Compound & Symmetry & Case & Theory & Remark & Result & expt. \\
\hline
monoclinic Sr₂VNbO₆ & C2/m, No. 12 & (010)-layered antiferromagnetic order & HSE06 hybrid DFT & - & net magnetization 0.00 μB per atom & - \\
tetragonal CdInGaGeN₄ & I4̄, No. 82 & -1% strain applied along the [100] axis & MACE-MPA-0 (machine-learned potential) & - & mean atomic volume 13.6 Å³ per atom & - \\
MgZr2Mo & P4/mmm & +1.5% uniaxial strain along [001] & r2SCAN meta-GGA & - & cell parameter a 3.427 Å; lattice parameter c 7.071 Å; crystal density 6.052 g/cm^3; nearest-neighbor distance averaged over all atoms 2.937 Å; d_min(Mo–first shell) 2.868 Å; first-shell Mo bond distance (max.) 2.868 Å & - \\
rhombohedral LiYbSe₂ & R3̄m, No. 166 & - & BEEF-vdW & 4f levels left out & calculated Eg^dir 3.020 eV & - \\
tetragonal Pb₅S₂SeTe₂ & I4mm, No. 107 & 6 GPa & GGA-PBEsol & - & calculated band gap 0.00 eV & - \\
hexagonal Hf₂ReCo₃ & P6₃/mmc, No. 194 & - & PET-OMat-S (machine-learned potential) & - & VRH shear modulus G 73.07 GPa; Young's modulus (Voigt–Reuss–Hill average) 195.5 GPa; elastic stiffness coefficient c11 318.4 GPa; elastic stiffness coefficient c12 131.3 GPa; elastic stiffness coefficient c13 149.6 GPa; elastic stiffness coefficient c33 309.1 GPa & - \\
Ni2PdIn2 & P3m1 & - & HSE06 hybrid DFT & - & calculated band gap 0.00 eV & - \\
WPt4Ag3 & I4/mmm & on the lattice of WPt4Cu3 & GGA-PBEsol & - & density of electronic states g(E) within roughly 0.2 eV on either side of the Fermi level 0.572 states/eV per atom & - \\
orthorhombic In₄GaAsSb₄ & Imm2, No. 44 & (001) biaxial strain, ε = +1.6% & SOGGA & - & mean in-plane stress (negative in compression) 0.934 GPa & - \\
tetragonal Sc₂Ag₅ & I4/mmm, No. 139 & - & GGA-PBEsol & - & heat of formation -0.07 eV per atom & - \\
tetragonal BaYSe₂Cl & P4/mmm, No. 123 & - & mBEEF & - & effective mass of electrons 0.44 m₀ & - \\
triclinic C₁₄H₁₆N₂Te₆ & P1̄, No. 2 & 4 GPa & LAK & - & calculated Eg^dir 0.690 eV & - \\
tetragonal Bi₃O₄Br & P4/mmm, No. 123 & - & MACE-MPA-0 (machine-learned potential) & without LO-TO splitting & highest-frequency Γ mode without LO–TO splitting 479 1/cm & - \\
orthorhombic La₄Au₃Ag & Pmm2, No. 25 & - & SevenNet-0 (machine-learned potential) & - & lowest zone-center optical phonon frequency (negative if imaginary) 21.96 1/cm & - \\
tetragonal SmNiSi & I4₁md, No. 109 & - & GGA-PBEsol & - & density of electronic states g(E) within roughly 0.2 eV on either side of the Fermi level 3.688 states/eV per atom; DOS spin polarization near EF 82.15 %; largest atomic spin magnetic moment 5.442 μ_B & - \\
MgHgGe2P4 & I-4 & - & PBEsol+D3 & doubtful & effective mass of electrons 0.12 m₀ & - \\
trigonal Li₂CdSTe & P3m1, No. 156 & (0001) biaxial strain, ε = +3% & GGA-PBEsol & - & calculated band gap 1.59 eV & - \\
orthorhombic NaSr₂Pb₂B₃N₆ & Fmmm, No. 69 & - & revTPSS & - & effective mass of electrons 0.48 m₀ & - \\
zinc-blende BeS & - & (001) biaxial strain, ε = +1% & HSE06 hybrid DFT & - & effective mass of electrons 0.36 m₀ & - \\
trigonal Fe₃Co₂ & P3̄m1, No. 164 & (0001) biaxial strain, ε = -3% & r2SCAN meta-GGA & - & net magnetization 2.36 μB per atom & - \\
InGaO3 & Cmc21 & - & HSE06+D3 & - & calculated band gap 3.45 eV & InGaO3 (β-Ga2O3 type, C2/m): band gap = 3.3 eV (approximate) \\
trigonal InGa₃N₂As₂ & P3m1, No. 156 & - & HSE06 hybrid DFT & - & density of electronic states g(E) within roughly 0.2 eV on either side of the Fermi level 0.048 states/eV per atom & - \\
In3Ga4BN8 & P3m1 & - & HSE06 hybrid DFT & - & calculated band gap 1.40 eV & - \\
hexagonal IrNi₅ & P6̄2m, No. 189 & (0001) biaxial strain, ε = +0.75% & GGA-PBEsol & - & lattice strain perpendicular to the (0001) planes -0.569 % & - \\
MnZn2InN & P4/mmm & - & PBEsol+SOC & - & net magnetization 0.60 μB per atom & - \\
PtAu4Cu3 & Pmmm & on the lattice of NiAu4Cu3 & PET-OMat-S (machine-learned potential) & - & compression modulus 191 GPa & - \\
51R-SiC & - & +3.6% strain applied along the [0001] axis & r2SCAN meta-GGA & - & average lateral strain -0.229 % & - \\
orthorhombic Ti₄NiCu₃ & Pmm2, No. 25 & - & GGA-PBEsol & - & mean atomic volume 13.6 Å³ per atom & - \\
rhombohedral CaTiCl₆ & R3̄, No. 148 & - & HSE06 hybrid DFT & - & absorption edge at α = 10 μm⁻¹ 3.462 eV; reflectance R at λ = 589 nm 13.44 %; index of refraction at 589 nm 2.158; optical extinction coefficient at a wavelength of 589 nm 0.000; index of refraction at 193 nm 1.585; optical extinction coefficient at a wavelength of 193 nm 0.617 & - \\
XA-type Fe₂CoSi & - & (001) biaxial strain, ε = +3% & HSE12s & doubtful: the run may have ended in a false, metastable or unconverged electronic or spin state & density of electronic states g(E) within roughly 0.2 eV on either side of the Fermi level 0.403 states/eV per atom; DOS spin polarization near EF -52.17 %; largest atomic spin magnetic moment 3.202 μ_B & - \\
tetragonal Hf₄ZrAg₅ & P4/mmm, No. 123 & - & HSE12s & - & mean atomic volume 19.7 Å³ per atom & - \\
monoclinic AgCuSnTe₃ & P2₁/m, No. 11 & -0.8% strain applied along the [100] axis & SevenNet-l3i5 (machine-learned potential) & - & mean atomic volume 27.0 Å³ per atom & - \\